RhPt3 intermetallic (R-3m) by mBEEF -> density of states within about 0.2 eV of the Fermi energy 1.703 states/eV per atom, mean magnitude of the group velocity on the Fermi surface 3.748 10⁵ m/s
zirconium manganese germanide (ZrMnGe) (Pnma), (010) facet, 5.6-Å-thick slab by vdW-DF-C09 -> density of states within about 0.2 eV of the Fermi energy 0.957 states/eV per atom, spin polarization ratio near the Fermi energy -2.61 %, largest single-site spin moment (m_max) 3.384 Bohr magnetons
Ru2NiCu intermetallic (P4/mmm) by vdW-DF3-opt2 -> density of states within about 0.2 eV of the Fermi energy 1.150 states/eV per atom, mean magnitude of the group velocity on the Fermi surface 3.240 10⁵ m/s
lanthanum ruthenium selenide (La5RuSe4) (I4/m), (100) facet, 9.5-Å-thick slab by rMS-RPBEl -> density of states within about 0.2 eV of the Fermi energy 0.652 states/eV per atom
HgSbAs (P3m1), (11-20) surface, 9.9 Å film by PBEsol -> density of states within about 0.2 eV of the Fermi energy 0.113 states/eV per atom
W6Ni7 intermetallic (R-3m), (10-11) facet, 4.0-Å-thick slab by r2SCAN -> density of states within about 0.2 eV of the Fermi energy 1.093 states/eV per atom
YRuSn2 intermetallic, (001)-cut slab, ~11 Å thick, indexed on the ordered crystal's axes, outermost Sn replaced by Pb by r2SCAN -> density of states within about 0.2 eV of the Fermi energy 0.554 states/eV per atom
Ni2SnSb, (010) film, about 10 Å thick (on the ordered crystal's own axes), with Ge for the outermost Sn by HSE06 -> density of states within about 0.2 eV of the Fermi energy 0.355 states/eV per atom